First-principles data

DFT-r2SCAN predicts that BeCd3Te4 (P3m1, #156) (remark: without LO-TO splitting) has a highest zone-center phonon of 451 cm-1.
PET-MAD-S 1.6+D3(BJ) (machine-learned potential) predicts that Nb2O5 (niobium pentoxide) (Pmmn, #59) (remark: without LO-TO splitting) has a highest zone-center phonon of 922 cm-1. Measurements on Nb2O5 (H, P2/m) find a highest zone-centre phonon of 995 cm⁻¹ (298 K).
PBEsol+SOC gives NaIBr6 (R-3, #148) (remark: without LO-TO splitting) a highest zone-center phonon of 206 cm-1.
HISS predicts that YCoSi (P4/nmm, #129) (remark: doubtful: it relaxed to a cell whose proportions differ from the given one's by over 8%; without LO-TO splitting) has a highest zone-center phonon of 317 cm-1.
DFT-r2SCAN gives CdHg5S4Te2 (P3m1, #156) (+1% strain applied along the [11-20] axis) (remark: without LO-TO splitting) a highest zone-center phonon of 272 cm-1.
DFT-r2SCAN gives rocksalt magnesium selenide (Fm-3m, #225) (+3.6% strain applied along the [001] axis) (remark: without LO-TO splitting) a highest zone-center phonon of 200 cm-1.
DFT-r2SCAN predicts that ordered GaAs0.5Sb0.5 (P3m1, #156) (-1.2% strain applied along the [11-20] axis) (remark: without LO-TO splitting) has a highest zone-center phonon of 257 cm-1.
DFT-r2SCAN gives VB2 (vanadium diboride) (R-3m, #166) (remark: without LO-TO splitting) a highest zone-center phonon of 989 cm-1.
DFT-PBEsol gives CuBC4N4 (copper(I) tetracyanoborate) (P-43m, #215) (remark: without LO-TO splitting) a highest zone-center phonon of 2294 cm-1.
SevenNet-l3i5 (machine-learned potential) predicts that VTiCN (R3m, #160) (P = 5 GPa) (remark: without LO-TO splitting) has a highest zone-center phonon of 654 cm-1.
BLYP predicts that VSe (vanadium monoselenide) (P63/mmc, #194) (+2% strain applied along the [0001] axis) (remark: not the ground state; without LO-TO splitting) has a highest zone-center phonon of 226 cm-1.
DFT-r2SCAN gives LiSr2AgO4 (P4/mmm) (+3% uniaxial strain along [001]) (remark: without LO-TO splitting) a highest zone-center phonon of 590 cm-1.
N12 predicts that Sr3AsCl3 (Pm-3m, #221) (remark: without LO-TO splitting) has a highest zone-center phonon of 170 cm-1.
DFT-r2SCAN gives KLa2NbO6 (C2/m, #12) (biaxial ε∥ = -2%, (001) plane) (remark: without LO-TO splitting) a highest zone-center phonon of 798 cm-1.
MACE-MPA-0 (machine-learned potential) gives ZrAu6Al (P4/mmm) (remark: without LO-TO splitting) a highest zone-center phonon of 175 cm-1.
PET-MAD-S 1.6 (machine-learned potential) gives ZrGa2Si (P4/mmm, #123) (remark: without LO-TO splitting) a highest zone-center phonon of 303 cm-1.
PET-MAD-S 1.6 (machine-learned potential) predicts that IrZn2 (P-62m, #189) (remark: without LO-TO splitting) has a highest zone-center phonon of 241 cm-1.
DFT-HSE06 gives hexagonal beryllium nitride (biaxial ε∥ = -1.2%, (0001) plane) (remark: without LO-TO splitting) a highest zone-center phonon of 1128 cm-1.
DFT-r2SCAN gives MAX-phase Ta2GaC (+2.4% strain applied along the [1-100] axis) (remark: without LO-TO splitting) a highest zone-center phonon of 672 cm-1.
r2SCAN+rVV10 gives AuTlBr4 (C2/m, #12) (biaxial ε∥ = -1.5%, (010) plane) (remark: without LO-TO splitting) a highest zone-center phonon of 243 cm-1.
HSE06+D3(BJ) predicts that ordered VSe1.5Te0.5 (P-6m2, #187) (remark: without LO-TO splitting) has a highest zone-center phonon of 379 cm-1.
DFT-PBEsol predicts that NbVO5 (Ama2, #40) (biaxial ε∥ = +2.4%, (001) plane) (remark: without LO-TO splitting) has a highest zone-center phonon of 1031 cm-1.
PET-OMat-S (machine-learned potential) gives BaZnCd3 (I4mm, #107) (remark: without LO-TO splitting) a highest zone-center phonon of 125 cm-1.
DFT-r2SCAN predicts that BaMgPF (P4/nmm, #129) (remark: without LO-TO splitting) has a highest zone-center phonon of 375 cm-1.
vdW-DF2 predicts that Co2AlSi (Fm-3m, #225) (biaxial ε∥ = -0.8%, (110) plane) (remark: without LO-TO splitting) has a highest zone-center phonon of 338 cm-1.
PET-OMat-S (machine-learned potential) predicts that LaCu4In (F-43m, #216) (biaxial ε∥ = +2%, (001) plane) (remark: without LO-TO splitting) has a highest zone-center phonon of 205 cm-1.
DFT-r2SCAN gives Ag4AuSn (C2, #5) (remark: without LO-TO splitting) a highest zone-center phonon of 152 cm-1.
PET-MAD-S 1.6 (machine-learned potential) predicts that BaSrPt (I4mm) (remark: without LO-TO splitting) has a highest zone-center phonon of 135 cm-1.
DFT-r2SCAN gives HfNiSi (P4/nmm, #129) (remark: without LO-TO splitting) a highest zone-center phonon of 386 cm-1.
PET-OMat-S (machine-learned potential) predicts that BeAg2TiS4 (I-42m, #121) (remark: without LO-TO splitting) has a highest zone-center phonon of 466 cm-1.
SevenNet-l3i5 (machine-learned potential) predicts that FeRh3Al2 (P4/mmm, #123) (-3% strain applied along the [100] axis) (remark: without LO-TO splitting) has a highest zone-center phonon of 376 cm-1.
DFT-r2SCAN gives HfTiZnGa (I-4m2, #119) (remark: without LO-TO splitting) a highest zone-center phonon of 247 cm-1.